First-principles data

1. Rh₂AgZn₃ [P4/mmm, No. 123]: r2SCAN meta-GGA formation energy from the elements -0.35 eV per atom
2. La2Ag2ZnHgGa4 [C222]: r2SCAN meta-GGA mean atomic volume 21.0 A^3/atom
3. ordered Sn₀.₁₂₅Si₀.₈₇₅ [I4̄2m, No. 121], -2% biaxial strain in the (001) plane: MACE-MPA-0 (machine-learned potential) total energy per atom referenced to zero strain 6.577 meV atom⁻¹, mean in-plane stress (negative in compression) -2.346 GPa
4. stannite Cu₂HgSnSe₄, +1.5% uniaxial strain along [110]: DFT-LDA (remark: without LO-TO splitting) top zone-centre optical mode 227 cm-1
5. YPd₂AgGa₂ [P3̄m1, No. 164]: PET-OMat-S (machine-learned potential) mean atomic volume 18.2 A^3/atom
6. Cr₅NiPt₂N₂ [I4/mmm, No. 139]: r2SCAN meta-GGA (remark: doubtful: the cell and its end members may not have kept one structure) E_mix (ref. Ni₃PtN and Cr₃PtN, both Pm3̄m) -133.1 meV atom⁻¹
7. La₃CoSn [Pm3̄m, No. 221], +0.8% biaxial strain in the (111) plane: HISS+SOC DOS near EF (about ±0.2 eV) 0.576 states/eV per atom, total energy per atom referenced to zero strain 1.288 meV atom⁻¹, mean in-plane stress (negative in compression) 0.887 GPa
8. TiWGe₂Si₂ [C2, No. 5]: MACE-MPA-0 (machine-learned potential) bulk modulus K 175 GPa